DFT results

Formula; Symmetry; Method; Bulk modulus [GPa]
tetragonal ZrCrO4; No. 109; r²SCAN; 218
rhombohedral CsMgB3F12; No. 148; r²SCAN; 11